Computed values

At the BLYP level, CaAgNiP2 (I-4m2, #119) shows a formation energy of -0.46 eV per atom.
According to r²SCAN+rVV10, Cr2PBr2I (Pmm2, #25) (FM ordering) has a formation energy of -0.67 eV per atom.
At the r2SCAN level, NiAg2 (Immm, #71) (remark: doubtful: it includes the strain energy of another functional's geometry) shows a formation energy of 0.26 eV per atom.
At the PET-OMat-S (machine-learned potential) level, Sn3As4 (P6_3/m, #176) shows a formation energy of 0.14 eV per atom.
According to SevenNet-0 (machine-learned potential), Sc3C2Br (P-3m1, #164) has a formation energy of -1.01 eV per atom.
According to LDA, TiMoTe4 (P-6m2, #187) (remark: doubtful: it includes the strain energy of another functional's geometry) has a formation energy of -0.40 eV per atom.
At the RPBE level, Fe2Mo (P6_3/mmc, #194) (remark: doubtful: it includes the strain energy of another functional's geometry) shows a formation energy of 0.04 eV per atom.
At the r2SCAN level, Pb2Si3C3Sn2 (P3m1, #156) (remark: doubtful: it includes the strain energy of another functional's geometry) shows a formation energy of 0.38 eV per atom.
According to PBE, perovskite SrFeO3 (remark: doubtful: it includes the strain energy of another functional's geometry) has a formation energy of -2.00 eV per atom.
According to PET-MAD-S 1.6 (machine-learned potential), TaSi4C5 (R3m, #160) has a formation energy of -0.20 eV per atom.
According to PBEsol, AgAlSeS (I2_12_12_1, #24) has a formation energy of -0.66 eV per atom.
According to PET-MAD-S 1.6 (machine-learned potential), ordered Sn0.4Ge0.6 (Cm, #8) has a formation energy of 0.04 eV per atom.
At the PET-OMat-S (machine-learned potential) level, TaNb5C5 (Cm, #8) shows a formation energy of -0.61 eV per atom.
According to PET-OMAD-S+D3(BJ) (machine-learned potential), Sn3SiS4Se4 (P-3m1) has a formation energy of -0.45 eV per atom.
According to r2SCAN, InCu7O4 (C2/m, #12) has a formation energy of -0.46 eV per atom.
According to PET-OMAD-S (machine-learned potential), RhAuGe2 (Pmn2_1, #31) has a formation energy of -0.28 eV per atom.
At the PET-MAD-S 1.6 (machine-learned potential) level, Cd4S2SeTe (P3m1, #156) shows a formation energy of -0.72 eV per atom.
At the r2SCAN level, Cu7AuIn4 (P2/m) shows a formation energy of 0.02 eV per atom.
At the PBEsol level, PtRuGeSi (P21) (remark: doubtful: it includes the strain energy of another functional's geometry) shows a formation energy of -0.45 eV per atom.
At the PET-MAD-S 1.6+D3(BJ) (machine-learned potential) level, MoSSe (P-3m1, #164) shows a formation energy of -0.90 eV per atom.
At the r2SCAN level, Li7TiO6 (R3) (remark: doubtful: it includes the strain energy of another functional's geometry) shows a formation energy of -2.25 eV per atom.
According to PBE, Tm2Co12As7 (P-6, #174) has a formation energy of -0.46 eV per atom.
At the LDA level, PtNi6 (C2/m, #12) (FM ordering) shows a formation energy of 0.00 eV per atom.
According to PBEsol, AlYLu2O6 (R32) has a formation energy of -3.35 eV per atom.